Compound & Symmetry & Case & Method & Remark & Result \\
\hline
aqueous reaction of [SbF(OH)$_{3}$]⁻ with H$_{2}$O to give [SbF(OH)$_{4}$]²⁻ and H⁺ & - & - & DLPNO-CCSD(T)/CBS//B3LYP-D4 plus ωB97M-V/SMD solvation with no outer waters and a literature proton hydration energy & the same calculation in ωB97M-V/SMD missed its lab check; the method's mean absolute error on like measurements is 4.4 log units & acid dissociation constant (pKa) at 25 °C 27.5 \\
clean α-Al$_{2}$O$_{3}$(0001) & - & C atom (bonded to H and 2 C, and to Al of the surface) of intact adsorbed pyrrole, adsorbed at an areal density of 0.73/nm² & r²SCAN+rVV10 & - & C–H bond length 1.08 Å; shortest C–C bond length 1.40 Å; C-C bond length (max) 1.44 Å; carbon–aluminum bond distance to the surface 2.23 Å; z coordinate relative to the highest non-hydrogen atom of the slab without adsorbate 2.6 Å \\
isolated Na⁰–Cl⁰ atom pair & - & lowest electronic state found, relative to the separated-atom limit & scalar-relativistic Hartree-Fock & not checked against measurements & two-body interaction energy at 0.125 Å separation 9588.8 eV; two-body interaction energy at 0.15 Å separation 7059.2 eV; two-body interaction energy at 0.2 Å separation 4139.4 eV; two-body interaction energy at 0.25 Å separation 2601.6 eV; two-body interaction energy at 0.3 Å separation 1737.7 eV; two-body interaction energy at 0.35 Å separation 1226.4 eV \\
reaction Mo((CH3)3CN)2(N(CH3)2)2* + H* → Mo((CH3)3CN)2(N(CH3)2)* + HN(CH3)2* on Mo(111) & - & - & r²SCAN+rVV10//rev-vdW-DF2 & the same calculation in rev-vdW-DF2 missed its lab check; only an estimate, as no saddle converged; the top lies below the separated reactants or products & activation barrier with respect to the separately adsorbed reactants -0.07 eV \\
aqueous-phase Ge-H cleavage reaction between HF and the Ge(SiH$_{3}$)F$_{2}$-H cluster representing SiGe & - & plus 3 explicit H2O, etchant conc. 1 M, proceeding associatively & r²SCAN-D4/SMD//B3LYP-D4 & this method missed its lab check; ωB97M-V's barriers for Ge and SiGe are far above those from measured etch rates & free energy of activation ΔG$_{act}$ (25 °C, max. rise from reactants or any prior minimum) 93.5 kJ mol⁻¹; log10 of the per-bond transition state theory rate in s⁻¹ at 25 °C in 1 M etchant -3.6 \\
o-HfO$_{2}$ & Pca2$_{1}$, orthorhombic & palladium diffusing interstitially, path: the lowest for long-range travel along one line, charge +2 & DFT-r2SCAN & a rival form or path lies close; not checked against measurements & lowest principal value of the migration dipole tensor, P$_{saddle}$ − ⟨P$_{ground}$⟩ with the ground state averaged over its orientations (positive when it dilates the lattice) -7.2 eV; ΔP$_{2}$ (ΔP$_{1}$ ≤ ΔP$_{2}$ ≤ ΔP$_{3}$), principal values of the saddle-point elastic dipole minus the orientation-averaged ground-state dipole, positive = expansive 5.6 eV; highest principal value of the activation elastic dipole tensor (saddle point minus orientation-averaged ground state, positive for expansion) 24.8 eV \\
clean W(110) surface & - & inhibitor layer of isopropanol (bound by iPrOH → C3H7O* + ½ H2), 1.48 nm² supercell & r²SCAN+rVV10 & this method missed its lab check on layers' densities and losses & reaction energy per additional molecule on increasing the coverage from 4 to 4.7 nm⁻² -0.60 eV \\
free-standing (0001) film of 6 cation layers cut from layered hexagonal (P63/mmc) GaN & - & Miller indices referred to a 3.3 × 3.3 × 4.7 Å cell, clean surface & one-shot HSE06 on r²SCAN+rVV10 orbitals and geometries & not checked against measurements; the k-mesh can miss a band edge & average ionization potential of the two surfaces 5.83 eV; depth of the conduction band minimum below the vacuum level, averaged over both faces 2.93 eV; computed electronic band gap (counting any surface states) 2.9 eV \\
gaseous HfCl3Br⁻ & - & doublet, anion of: bromotrichlorohafnium & ωB97X-D3(BJ) & - & zero-point vibrational energy 0.099 eV; harmonic wavenumber of the lowest-frequency vibration 54 1/cm; maximum harmonic wavenumber ν̃_max 328 1/cm \\
low-density amorphous structure of InGaZnO$_{4}$ at 5.24 grams per cubic centimetre & - & Ga atom (bonded to 4 O at 1.83 to 1.89 Å), melt-quench model no. 8, without defects & HSE06 on r²SCAN geometries & such values missed their lab check; a learned potential made the glass & ⁷¹Ga quadrupole coupling constant (C_Q) 16.1 MHz \\
the aqueous cleavage of the Si-Si bond of SiH2(OH)-SiF3 (a cluster model of silicon) by OH⁻ & - & 3 further explicit waters, etchant at 1 mol/L, associative path & PBE0-D3(BJ)/SMD//B3LYP-D4 & this method missed its lab check; the change with temperature is unreliable & log10 of the per-bond transition state theory rate in s⁻¹ at 80 °C in 1 M etchant 5.5 \\
acetylacetone (enol) adsorbed on Ge(100)-(2×1), with one Cl on each dimer atom & - & associative (non-dissociative) adsorption at 0.78 nm⁻² & r²SCAN+rVV10 & not checked against measurements & adsorption energy (negative if bound) -0.39 eV \\